Within rev-vdW-DF2, ordered Sn0.25Ge0.75Se (Pm) (-1% [100] uniaxial strain) is found to have an energy relative to the unstrained cell of 0.231 meV/atom and a uniaxial stress, positive in tension of -0.235 GPa. A sheet of WS2 (-0.5% biaxial strain in its plane) was studied in PET-MAD-S 1.6+D3(BJ) (machine-learned potential), where its energy relative to the unstrained cell equals 0.917 meV/atom and its mean in-plane stress, positive in tension equals -1.009 N/m.